First-principles data

the gas-phase protolysis Ga(C2H5)2I + HI → Ga(C2H5)I2 + C2H6 by PBE0-D3(BJ)//ωB97X-D3(BJ) → enthalpy of reaction at 298 K -144.5 kJ mol⁻¹
the gas-phase protolysis SiH2I2 + HN(CH3)2 → SiHI2N(CH3)2 + H2 by r²SCAN-D4//ωB97X-D3(BJ) → enthalpy of reaction at 298 K -65.8 kJ mol⁻¹
the gas-phase oxidative addition Ru(CO)4 + HF → RuHF(CO)4 by PW6B95-D3(BJ)//ωB97X-D3(BJ) (remark: the same calculation in ωB97M-V missed its lab check on transition metals' reaction enthalpies) → enthalpy of reaction at 298 K -51.1 kJ mol⁻¹
Sc(OH)2Cl + H2O → Sc(OH)3 + HCl (gas-phase protonolysis) by ωB97M-V//ωB97X-D3(BJ) (remark: this method missed its lab check on transition metals' reaction enthalpies; a structure keeps a stray imaginary mode) → enthalpy of reaction at 298 K 47.3 kJ mol⁻¹, Gibbs free energy change for the reaction at 100 °C and 1 bar 49.3 kJ mol⁻¹, Gibbs free energy change for the reaction at 200 °C and 1 bar 49.7 kJ mol⁻¹, Gibbs free energy change for the reaction at 300 °C and 1 bar 49.9 kJ mol⁻¹, Gibbs free energy change for the reaction at 400 °C and 1 bar 49.9 kJ mol⁻¹